r²SCAN run on WC (P-6m2), Au on C's site finished: partial charge on gold from Bader analysis = -0.76 e, magnetic moment on the Au atom = 0 Bohr magnetons, relaxation volume = 17.2 Å^3, shortest gold-tungsten distance = 2.41 Å, shortest gold-carbon distance = 2.85 Å
r²SCAN run on Au atom dissolved interstitially in amorphous NbN, inserted into the largest voids, then relaxed, average over sites (remark: a learned potential made the glass) finished: q_Bader(Au) at the energy minimum = -0.72 e, V_Bader(Au) at the energy minimum = 21.8 Å^3, on-site magnetic moment of gold in its relaxed configuration = 0 Bohr magnetons, nearest-neighbour distance from Au at its equilibrium position = 2.45 Å
r²SCAN run on ZrC (Fm-3m), Au migration by the interstitial mechanism finished: net atomic charge of Au from Bader analysis, lowest-energy state = -1.03 e, local magnetic moment on Au in the most stable configuration = 0 Bohr magnetons, ΔV_rel (ground state) = 28.7 Å^3, shortest Au-Zr distance in the lowest-energy state = 2.60 Å, shortest Au-C distance in the lowest-energy state = 2.67 Å
r2SCAN on r2SCAN+rVV10 geometries run on pristine gold (111) substrate, surface Au atom (bonded to 9 Au, and to Mo of the adsorbate; level with the adsorbate-free surface's top heavy atom; Au-Au 2.78 to 2.98 Å, Au-adsorbate Mo 2.64 Å) beside the adsorbed product of the step MoCl5 → MoCl4* + Cl*, surface coverage 0.86 nm⁻² (remark: the real surface's full reconstruction is left out; the product may have lower forms) finished: ground-state Bader charge of Au = -0.20 e, Au Bader charge (core-hole state, incl. hole charge) = 0.10 e
r²SCAN run on trimolybdenum silicide (#223), vacancy-mediated migration of Au, Mo-site substitutional–vacancy pair, vacancy also on the Mo site finished: net atomic charge of Au from Bader analysis, lowest-energy state = -0.78 e, local magnetic moment on Au in the most stable configuration = 0 Bohr magnetons, ΔV_rel (ground state) = -4.2 Å^3, shortest Au-Si distance in the lowest-energy state = 2.56 Å, shortest Au-Mo distance in the lowest-energy state = 2.87 Å
r²SCAN run on TiTaN2 (I41/amd), Au migration by the interstitial mechanism, an ordered alloy finished: QTAIM (Bader) net atomic charge of Au at the saddle point = -0.02 e, μ(Au) at the transition state = 0 Bohr magnetons, relaxation volume at the saddle point = 30.7 Å^3, minimum Au-N distance at the transition state = 1.95 Å, minimum Au-Ti distance at the transition state = 2.27 Å, minimum Au-Ta distance at the transition state = 2.41 Å
r²SCAN run on an extra Au atom in amorphous Mo2C, relaxed from the largest voids, mean over sites (remark: a learned potential made the glass) finished: Bader charge of Au at the saddle point of the lowest-barrier hop = -0.90 e, volume enclosed by the zero-flux surfaces around Au at the lowest-barrier hop's saddle point = 19.6 Å^3, magnetic moment of Au at the easiest hop's saddle = 0 Bohr magnetons, d_min(Au–X), X = any atom, at the lowest-energy-barrier saddle point = 2.46 Å